First-principles data

(101) surface of α-cristobalite SiO2 with 4.9 Q³ silanols per nm², reaction Zr-O-H* + Ti(OMe)4 → Zr-O-Ti(OMe)3* + MeOH (next cycle's ligand exchange; following O-H* + ZrCl4 → O-ZrCl3* + HCl and then O-ZrCl3* + H2O → O-ZrCl2(OH)* + HCl and then O-ZrCl2(OH)* + H2O → O-ZrCl(OH)2* + HCl and then O-ZrCl(OH)2* + H2O → O-Zr(OH)3* + HCl; the grafted Zr is bonded to one O and one OH of the surface), 1.63 nm² surface cell | transition-state theory on HSE06-D3(BJ)//r2SCAN+rVV10 (remark: r2SCAN+rVV10 missed its lab check on barriers; the products lie above the transition state) | log10 of the rate constant of crossing the barrier in s⁻¹ (from the adsorbed state, 100 °C) 3.2 | log10 of the rate constant of crossing the barrier in s⁻¹ (from the adsorbed state, 200 °C) 5.3 | log10 of the rate constant of crossing the barrier in s⁻¹ (from the adsorbed state, 300 °C) 6.7 | log10 of the rate constant of crossing the barrier in s⁻¹ (from the adsorbed state, 400 °C) 7.7